## AgAlI$_{4}$ [Cmcm]
r2SCAN+rVV10 results
min. optical phonon freq.: -8 cm-1
max. Gamma-point phonon frequency (incl. LO/TO splitting): 364 cm-1

## AuGeSb2Se5 [P2/m]
r2SCAN+rVV10 results
min. optical phonon freq.: -28 cm-1
max. Gamma-point phonon frequency (incl. LO/TO splitting): 241 cm-1

## CsTlSn2Te4 [I222]
r2SCAN+rVV10 results
min. optical phonon freq.: -21 cm-1
max. Gamma-point phonon frequency (incl. LO/TO splitting): 183 cm-1

## CsAg$_{3}$TiS$_{4}$ [P-43m]
r2SCAN+rVV10 results
min. optical phonon freq.: 39 cm-1
max. Gamma-point phonon frequency (incl. LO/TO splitting): 451 cm-1
in-phase vibration frequency of Ag and its periodic replicas: 78 cm-1

## thallium bismuth selenide (TlBiSe$_{2}$) [R-3m]
r2SCAN+rVV10 results
min. optical phonon freq.: 44 cm-1
max. Gamma-point phonon frequency (incl. LO/TO splitting): 160 cm-1
in-phase vibration frequency of Tl and its periodic replicas: 45 cm-1

## Ca122 (CaFe$_{2}$As$_{2}$) [I4/mmm]
DFT (r2SCAN) results
min. optical phonon freq.: 109 cm-1
frequency of the highest optical mode at q = 0 neglecting LO–TO splitting: 266 cm-1
in-phase vibration frequency of Ca and its periodic replicas: 111 cm-1

## Zr$_{2}$WO$_{6}$F$_{2}$ [Cmm2]
r2SCAN+rVV10 results
min. optical phonon freq.: 85 cm-1
max. Gamma-point phonon frequency (incl. LO/TO splitting): 973 cm-1

## Li$_{2}$HgO$_{2}$ [I4/mmm]
r2SCAN+D4 results
min. optical phonon freq.: 112 cm-1
max. Gamma-point phonon frequency (incl. LO/TO splitting): 792 cm-1
total hyperbolic bandwidth: 394 cm-1
frequency of the softest polar mode: 139 cm-1

## LaI$_{2}$Br [Cmcm]
r2SCAN+rVV10 results
min. optical phonon freq.: 48 cm-1
maximum phonon frequency ω$_{max}$: 179 cm-1

## TeCl2 [P21/m]
r2SCAN+D4 results
min. optical phonon freq.: 23 cm-1
max. Gamma-point phonon frequency (incl. LO/TO splitting): 362 cm-1
total hyperbolic bandwidth: 209 cm-1
frequency of the softest polar mode: 23 cm-1

## PbHg$_{2}$F$_{6}$ [Immm]
DFT (r2SCAN) results
min. optical phonon freq.: 60 cm-1
negative-permittivity bandwidth in the 30–330 cm⁻¹ range: 141 cm-1

## NaLiZnTe$_{2}$ [P3m1]
r2SCAN+rVV10 results
min. optical phonon freq.: 55 cm-1
max. Gamma-point phonon frequency (incl. LO/TO splitting): 363 cm-1
in-phase vibration frequency of Na and its periodic replicas: 142 cm-1

## calcium zirconium borate (CaZr(BO$_{3}$)$_{2}$) [R-3]
r2SCAN+rVV10 results
min. optical phonon freq.: 154 cm-1
max. Gamma-point phonon frequency (incl. LO/TO splitting): 1396 cm-1
total hyperbolic bandwidth: 406 cm-1

## Na$_{3}$BN$_{2}$ [C2/m]
r2SCAN+rVV10 results
min. optical phonon freq.: 79 cm-1
max. Gamma-point phonon frequency (incl. LO/TO splitting): 1758 cm-1
total hyperbolic bandwidth: 252 cm-1

## LiBePdBr$_{5}$ [P2$_{1}$/m]
r2SCAN+rVV10 results
min. optical phonon freq.: 13 cm-1
max. Gamma-point phonon frequency (incl. LO/TO splitting): 580 cm-1
total hyperbolic bandwidth: 164 cm-1
frequency of the softest polar mode: 202 cm-1

## alpha-terbium metaborate
r2SCAN+rVV10 results
min. optical phonon freq.: 104 cm-1
max. Gamma-point phonon frequency (incl. LO/TO splitting): 1597 cm-1
total hyperbolic bandwidth: 779 cm-1
frequency of the softest polar mode: 154 cm-1

## TlScSe$_{2}$ [R-3m]
r2SCAN+rVV10 results
min. optical phonon freq.: 48 cm-1
max. Gamma-point phonon frequency (incl. LO/TO splitting): 296 cm-1

## SrAu$_{2}$(SO$_{4}$)$_{4}$ [C2/c]
r2SCAN+rVV10 results
min. optical phonon freq.: 26 cm-1
max. Gamma-point phonon frequency (incl. LO/TO splitting): 1375 cm-1
total hyperbolic bandwidth: 325 cm-1
frequency of the softest polar mode: 127 cm-1

## bismuth fluoride (BiF$_{3}$) [P6$_{3}$/mmc]
r2SCAN+rVV10 results
min. optical phonon freq.: -14 cm-1
max. Gamma-point phonon frequency (incl. LO/TO splitting): 465 cm-1

## KNa$_{2}$AgBr$_{4}$ [I-4m2]
r2SCAN+rVV10 results
min. optical phonon freq.: 26 cm-1
max. Gamma-point phonon frequency (incl. LO/TO splitting): 225 cm-1
in-phase vibration frequency of Ag and its periodic replicas: 50 cm-1

## Al(N$_{3}$)Cl$_{2}$ [C2/m]
r2SCAN+rVV10 results
min. optical phonon freq.: 87 cm-1
max. Gamma-point phonon frequency (incl. LO/TO splitting): 2285 cm-1
total hyperbolic bandwidth: 310 cm-1
frequency of the softest polar mode: 147 cm-1

## Ti$_{5}$B$_{4}$N$_{3}$ [P-3m1]
DFT (r2SCAN) results
min. optical phonon freq.: 138 cm-1
frequency of the highest optical mode at q = 0 neglecting LO–TO splitting: 938 cm-1
rms vibrational wavenumber: 496 cm-1

## Ba$_{2}$BN$_{2}$Cl [R-3m]
r2SCAN+rVV10 results
min. optical phonon freq.: 41 cm-1
max. Gamma-point phonon frequency (incl. LO/TO splitting): 1792 cm-1
total hyperbolic bandwidth: 225 cm-1

## barium squarate (BaC$_{4}$O$_{4}$) [I4/mcm]
r2SCAN+rVV10 results
min. optical phonon freq.: 77 cm-1
max. Gamma-point phonon frequency (incl. LO/TO splitting): 1823 cm-1
total hyperbolic bandwidth: 208 cm-1
frequency of the softest polar mode: 118 cm-1

## TlBiGe$_{2}$Se$_{6}$ [P1]
r2SCAN+rVV10 results
min. optical phonon freq.: 22 cm-1
max. Gamma-point phonon frequency (incl. LO/TO splitting): 305 cm-1
in-phase vibration frequency of Tl and its periodic replicas: 37 cm-1

## KCu$_{4}$Te$_{5}$ [Immm]
DFT (r2SCAN) results
min. optical phonon freq.: -9 cm-1
frequency of the highest optical mode at q = 0 neglecting LO–TO splitting: 191 cm-1

## NaBeBr3 [C2/c]
r2SCAN+rVV10 results
min. optical phonon freq.: 36 cm-1
max. Gamma-point phonon frequency (incl. LO/TO splitting): 576 cm-1
total hyperbolic bandwidth: 225 cm-1
frequency of the softest polar mode: 42 cm-1

## CaSb$_{2}$Te$_{4}$ [R-3m]
r2SCAN+rVV10 results
min. optical phonon freq.: 32 cm-1
max. Gamma-point phonon frequency (incl. LO/TO splitting): 226 cm-1

## NbCl5 [I4/m]
r2SCAN+rVV10 results
min. optical phonon freq.: -153 cm-1
max. Gamma-point phonon frequency (incl. LO/TO splitting): 425 cm-1

## ZrOF$_{2}$·2H$_{2}$O [Pnnm]
r2SCAN+rVV10 results
min. optical phonon freq.: -53 cm-1
max. Gamma-point phonon frequency (incl. LO/TO splitting): 3397 cm-1

## AgScSe$_{2}$ [R-3m]
r2SCAN+rVV10 results
min. optical phonon freq.: 55 cm-1
max. Gamma-point phonon frequency (incl. LO/TO splitting): 286 cm-1

## Tl$_{2}$BiBr$_{5}$ [Pnma]
r2SCAN+rVV10 results
min. optical phonon freq.: 22 cm-1
maximum phonon frequency ω$_{max}$: 161 cm-1